DFT results

[r2SCAN, with independent particles] TiOsIr2 (P4/mmm, #123): film's extinction coefficient k at 193 nm = 2.49, film's refractive index n at 193 nm = 1.11, thickness for an optical density of 3 at 193 nm = 45 nm
[r²SCAN] Cu3Se4 (Amm2, #38): density = 5.83 g/cm³, energy above competing phases = 78 meV/atom, cohesive energy = 3.21 eV/atom, states at Fermi level = 0.26 per eV per atom
[r²SCAN] Lu3ZrHgTl3 (P4mm): formation energy = -0.3 eV per atom
[r2SCAN+U] Ag2Mg2Fe(AsO4)3 (C2/c, #15): volume = 12 Å³ per atom
[r2SCAN+rVV10] CaGeTe2 (Pmn21): shear modulus = 24 GPa, Young's modulus = 61 GPa
[r²SCAN] CaZrO3 (R-3): density = 4.36 g/cm³, energy above competing phases = 17 meV/atom, cohesive energy = 6.84 eV/atom; vs lab value: CaZrO3 (perovskite type, Pnma): density 4.621 g/cm³ (X-ray cell volume)
[HSE06] LiHfPtGa (F-43m, #216): formation energy = -0.9 eV per atom
[Meep, on r2SCAN+rVV10 with the gap of HSE06] Sc5InSn3Se12 (P3m1, #156): wire-grid extinction ratio at 365 nm = 57.5 dB, wire-grid transmittance at 365 nm = 59 %